{"formula": "La8As5P", "sg": "I-4", "case": "neutral As vacancy (site 2 of 2), 28-atom supercell, referenced to the pure elements", "xc": "optB88-vdW", "remark": "doubtful: it includes the strain energy of another functional's geometry", "formation energy [eV]": 3.98}
{"formula": "Ge3Si13", "sg": "C2", "case": "neutral Si vacancy (site 4 of 7), 48-site supercell, μ_Ge at the Ge-rich limit", "xc": "HSE06", "remark": "doubtful: it includes the strain energy of another functional's geometry", "formation energy [eV]": 4.28}